DFT results

In<sub>4</sub>Ni (Pm-3m) | PET-OMat-S (machine-learned potential) | bulk modulus B<sub>0</sub> 49 GPa
BiLuO<sub>4</sub> (C2/c) | DFT (PBEsol) | bulk modulus B<sub>0</sub> 144 GPa
In4Se3S2 (C2/m) | MACE-MPA-0 (machine-learned potential) | bulk modulus B<sub>0</sub> 38 GPa
AuGaHgY (F-43m) | PET-OMat-S (machine-learned potential) | bulk modulus B<sub>0</sub> 68 GPa
Br<sub>4</sub>Cs<sub>3</sub>Fr (Cmmm) | PET-MAD-S 1.6 (machine-learned potential) | bulk modulus B<sub>0</sub> 10 GPa
AlCuNbNi (P-6m2) | SevenNet-l3i5 (machine-learned potential) | bulk modulus B<sub>0</sub> 172 GPa
FSiSr (R-3m) | DFT (PBEsol) | bulk modulus B<sub>0</sub> 65 GPa
LiSb<sub>3</sub>Si<sub>2</sub> (Imm2) | HISS | bulk modulus B<sub>0</sub> 46 GPa
HgMg<sub>5</sub>O<sub>6</sub> (P2/m) | DFT (PBEsol) | bulk modulus B<sub>0</sub> 152 GPa
Zn<sub>5</sub>Zr (Cmmm) | PET-OMat-S (machine-learned potential) | bulk modulus B<sub>0</sub> 84 GPa
O<sub>4</sub>SiTi (Cmmm) | DFT (PBEsol) | bulk modulus B<sub>0</sub> 257 GPa
ordered W<sub>0.5</sub>Mo<sub>0.5</sub>S<sub>1.75</sub>Se<sub>0.25</sub> (P3m1) | rVV10 | bulk modulus B<sub>0</sub> 58 GPa
InScZr (P6<sub>3</sub>/mmc) | PET-OMat-S (machine-learned potential) | bulk modulus B<sub>0</sub> 74 GPa
GaZn2LaMg (I-4m2, no. 119) | DFT (PBEsol) | bulk modulus B<sub>0</sub> 67 GPa
O<sub>4</sub>SbY (Cmmm) | DFT (r2SCAN) | bulk modulus B<sub>0</sub> 175 GPa
C<sub>2</sub>ScTe<sub>2</sub>Y<sub>3</sub> (P3m1) | PET-OMat-S (machine-learned potential) | bulk modulus B<sub>0</sub> 88 GPa
AlCu<sub>6</sub>Ir (P4/mmm) | PET-MAD-S 1.6 (machine-learned potential) | bulk modulus B<sub>0</sub> 156 GPa
Ta<sub>3</sub>W<sub>5</sub> (I-4m2) | DFT (PBEsol) | bulk modulus B<sub>0</sub> 279 GPa
SrY3Si4 (Cm) | PET-OMAD-S (machine-learned potential) | bulk modulus B<sub>0</sub> 77 GPa
Ir<sub>4</sub>NiPd<sub>3</sub>Si<sub>4</sub> (I-42m) | DFT (r2SCAN) | bulk modulus B<sub>0</sub> 202 GPa
C<sub>2</sub>GaMo<sub>4</sub>Zn (P-6m2) | DFT (PBEsol) | bulk modulus B<sub>0</sub> 205 GPa
In3AlAs2SbP (Cm) | DFT (PBEsol) | bulk modulus B<sub>0</sub> 57 GPa
S<sub>8</sub>Tl<sub>2</sub>Zn<sub>5</sub> (I-4m2) | DFT (PBEsol) | bulk modulus B<sub>0</sub> 55 GPa
ordered Hg<sub>0.25</sub>Zn<sub>0.75</sub>S<sub>0.25</sub>Te<sub>0.75</sub> (P3m1) | DFT (PBEsol) | bulk modulus B<sub>0</sub> 50 GPa